A free-standing 4.98 nm thick (111) film of Pt (Fm-3m) (22 atomic layers, 300 K, current along [1-21]) was studied in RPBE on rescaled PBEsol geometries (remark: not checked against measurements), where its ballistic-limit G/W (chemical potential shift Δμ = -0.2 eV) equals 115 G₀/nm, its ballistic-limit G/W (chemical potential shift Δμ = -0.1 eV) equals 119 G₀/nm, its ballistic-limit G/W (chemical potential shift Δμ = +0.1 eV) equals 92.1 G₀/nm and its ballistic-limit G/W (chemical potential shift Δμ = +0.2 eV) equals 75.6 G₀/nm.
Within PBEsol on rescaled r²SCAN geometries, a free-standing 2.39 nm thick (0001) film of MoP (P-6m2) (15 atomic layers, both faces Mo-terminated, 300 K, current along [11-20]) (remark: not checked against measurements) is found to have a ballistic conductance per unit width of 19.4 G₀/nm, a ballistic conductance per unit area of 0.636 ×10¹⁵ S/m², a ballistic G/A as a fraction of the bulk value of 1.01 and an electrical conductivity normalized to the bulk value for the same constant relaxation time of 0.676.
A free-standing 2.9 nm thick (110) film of Mo (Im-3m) (13 atomic layers, with 7.1 N atoms/nm² adsorbed in an ordered layer on the top face, 300 K, current along [001]) was studied in RPBE on rescaled r²SCAN geometries (remark: not checked against measurements), where its ballistic conductance per unit width equals 34.6 G₀/nm, its ballistic conductance per unit area equals 0.918 ×10¹⁵ S/m², its ballistic G/A as a fraction of the bulk value equals 0.737, its electrical conductivity normalized to the bulk value for the same constant relaxation time equals 0.586 and its G<sub>bal</sub>/G<sub>bal</sub>,clean along the same crystal direction equals 0.721.
A freestanding (111) thin film (t = 4.95 nm) of Al<sub>3</sub>Sc (Pm-3m) (21-atomic-layer film with current flowing along [10-1] at 300 K) was studied in PBEsol on rescaled r²SCAN geometries (remark: not checked against measurements), where its ballistic-limit G/W (chemical potential shift Δμ = -0.2 eV) equals 28.1 G₀/nm, its ballistic-limit G/W (chemical potential shift Δμ = -0.1 eV) equals 27.0 G₀/nm, its ballistic-limit G/W (chemical potential shift Δμ = +0.1 eV) equals 25.0 G₀/nm and its ballistic-limit G/W (chemical potential shift Δμ = +0.2 eV) equals 24.9 G₀/nm.